Computed values

NiPt2AgAl4 (space group Pmmm) was studied in MACE-MPA-0 (machine-learned potential) (remark: doubtful: it relaxed to a cell whose proportions differ from the given one's by over 8%), where its minimum optical phonon frequency ω<sub>min</sub> at the Γ point (imaginary modes negative) equals 23.89 1/cm.
Sr<sub>2</sub>ScNbO<sub>6</sub> (space group Fm-3m) was studied in DFT (PBEsol), where its K<sub>0</sub> equals 164 GPa.
Fe<sub>7</sub>Al (space group Fm-3m) was studied in DFT (PBEsol), where its formation energy per atom equals 0.01 eV/atom.
Cr3Ir (space group Pm-3m) was studied in PBEsol+DMFT, where its long-time d-shell moment in the paramagnet (maximum over sites) equals 0.422 μB, its largest instantaneous d-electron local moment equals 2.082 μB and its mass enhancement m*/m equals 1.410.
Pb<sub>2</sub>SnHg<sub>2</sub>S<sub>5</sub> (space group R3m) was studied in AM05 (remark: doubtful: it includes the strain energy of another functional's geometry), where its formation energy per atom equals -0.37 eV/atom.
Within r2SCAN meta-GGA, Ni<sub>4</sub>Mo<sub>3</sub>WS<sub>16</sub> (space group C2) is found to have a volumetric mass density of 5.127 g/cm^3, a mean nearest-neighbour distance of 2.293 Å, a lattice constant a of 10.24 Å, a unit cell dimension b of 13.22 Å, a unit-cell edge length c of 7.702 Å and a conventional unit-cell parameter β of 130.8 deg.
Within DD-r2SCANH, rock-salt thallium chloride (space group Fm-3m) (+2% biaxial strain in the (110) plane, other dimensions held) is found to have a computed E<sub>gap</sub> of 3.83 eV. In experiments on unstrained TlCl (cubic, Pm-3m), the band gap is 3.2 eV.
Within rev-vdW-DF2, BiIn2ScTe6 (space group Cm) is found to have a formation energy per atom of -0.45 eV/atom.
Within HSE06 hybrid DFT, Cd3SeTe2 (space group I4/mmm) (at 3 GPa) is found to have a computed E<sub>gap</sub> of 0.00 eV.
Within r2SCAN+D3(BJ), C<sub>2</sub>N<sub>2</sub>S<sub>2</sub>Se (space group Pnma) (+3.6% biaxial strain in the (001) plane, other dimensions held) is found to have a mean nearest-neighbour distance of 1.463 Å, a shortest C–neighbor distance in the first coordination shell of 1.163 Å and a largest C–ligand distance in the first coordination shell of 1.163 Å.
Y<sub>3</sub>Ni<sub>4</sub>As<sub>4</sub> (space group Immm) was studied in HSE06 hybrid DFT, where its average DOS within approximately ±0.4 eV of the Fermi level equals 0.327 states/eV per atom.
MnCo2Ge (space group Fm-3m) (+1.6% biaxial strain in the (001) plane) was studied in r2SCAN meta-GGA, where its average DOS within approximately ±0.2 eV of the Fermi level equals 0.336 states/eV per atom, its average Fermi velocity equals 5.234 10⁵ m/s, its spin polarisation in the vicinity of the Fermi level equals 72.37 %, its maximum site-projected spin moment equals 3.281 μB, its total energy per atom referenced to zero strain equals 5.054 meV per atom and its direction-averaged in-plane stress σ<sub>ip</sub> (positive for tension) equals 4.454 GPa. Experimentally, unstrained MnCo2Ge (Fm-3m) has an ordered moment of 3.61 μB (for Mn, spin moment, neutron scattering).